DFT results

formula  system  functional  remark  activation barrier from the adsorbed reactant [eV]  energy of the transition state relative to the gas-phase reactant [eV]
reaction Ru(CH2CHCHCH2)(PhEt)* → Ru(CH2CHCHCH2)* + PhEt* on Ru(0001) precovered with 1.3 PhEt per nm²  1.59 nm² cell, PhEt: ethylbenzene  r²SCAN+rVV10//rev-vdW-DF2  the same calculation in rev-vdW-DF2 missed its lab check on clean surfaces' barriers; an earlier saddle may be higher  0.13  -2.89